First-principles data

At the DFT-r2SCAN level, an O atom (bonded to 2 In and 2 Ga; 2.54 Å from the defect) at an O vacancy with one H 4.3 Å away (charge -1; as H on metal; the missing O was bonded to 1 In and 2 Ga; the metals nearest to the vacant site are Ga at 1.6 Å, Ga at 1.7 Å, In at 1.8 Å, Ga at 2.7 Å and Ga at 4.2 Å) in a-In-Ga-O (cation ratio In:Ga = 1:1) (remark: such values missed their lab check; a learned potential made the glass; metals trap two of the electrons, and in HSE06 such forms are almost never as stable as charge +1; the sign means little, as η is near 1) shows a quadrupole coupling C_Q of ¹⁷O of -2.64 MHz and a field-gradient asymmetry η of 0.94.
According to PBEsol on r²SCAN geometries, a primary Si recoil in SiO2 (low-quartz structure, struck atom bound to 4 O, 0 K box of 180 atoms, launched with 35.7 eV of kinetic energy ca. 3° off the [11-20] direction and 56° off a direct hit on a bonded atom, Si lying 4.9 Å ahead at a lateral offset of 0.3 Å, one simulation) (remark: not checked against measurements) has an energy stored in the relaxed damage of 6.67 eV.
At the r²SCAN ΔSCF on r²SCAN+rVV10 geometries level, a C atom (bonded to H and 2 C; one of 3 alike) of intact adsorbed pyridine on F-covered AlN(0001) (3 F per 4 topmost Al) (surface coverage 1.00 nm⁻²) (remark: its lab check passed, but had no case like this; the slab has an unscreened polarization field; the slab's own field lowers the top's lines by roughly 0.55 eV against the substrate's; a bond of the surface opens) shows a core-level C 1s binding energy (from the vacuum level of the adsorbate-free surface, calibrated to one measured line) of 290.77 eV.
At the HISS level, interstitial H atom in the vicinity of the a-La2O3/a-HfO2 interface (distance to interface 1 = 1.2 Å, in a-La2O3, CN(O) = 1 at q = +1, CN(La) = 3 at q = -1, EF - E_VBM(a-La2O3) = 0, μ referenced to H2 molecules) (remark: one site in one model; not converged with the cell's size; not checked against measurements) shows a formation energy (charge -1) of 3.27 eV.